Simulation summary

[DFT (PBEsol)] GaAlN2 (#123), P = 12 GPa: min. optical phonon freq. at Γ (imag. as negative) = 237.6 1/cm
[BEEF-vdW] MnAlGe (I4mm) (remark: without LO-TO splitting): top zone-centre optical mode = 390 1/cm
[MACE-MPA-0 (machine-learned potential)] Al3PAs2 (#139): bulk modulus B0 = 87 GPa
[DFT (r2SCAN)] CoAg4Sn (#12): total magnetic moment per atom = 0.33 μB/atom
[DFT (PBEsol)] ScMnCo4 (#216): total magnetic moment per atom = 1.51 μB/atom
[PET-OMat-S (machine-learned potential)] InHgBi2As2 (#6): min. optical phonon freq. at Γ (imag. as negative) = 22.35 1/cm
[GW (G0W0@r2SCAN)] Mg2CdO3 (#164), P = 2 GPa: calculated direct band gap = 4.257 eV
[WC] RuRh2Pt (#119): electronic DOS in a window of about ±0.2 eV centered on the Fermi energy = 1.199 states/eV per atom, avg. Fermi velocity vF = 4.430 10⁵ m/s
[r2SCAN+rVV10] W2O2Cl5F (C2/m) (remark: doubtful: the cell and its end members may not have kept one structure): formation energy referenced to the Cmcm phases of WOF3 and WOCl3 = -35.98 meV/atom
[rSCAN] V3N2 (R-3c), on the lattice of Nb3N2: electronic DOS in a window of about ±0.2 eV centered on the Fermi energy = 0.867 states/eV per atom
[DFT (r2SCAN)] RbPbIrH6 (P3m1), on the lattice of CsPbIrH6 (remark: without LO-TO splitting): top zone-centre optical mode = 2047 1/cm
[OFR2] K2NaIrH6 (#225), under biaxial strain of -1.6% in the (110) plane: mean atomic volume = 12.3 Å3/atom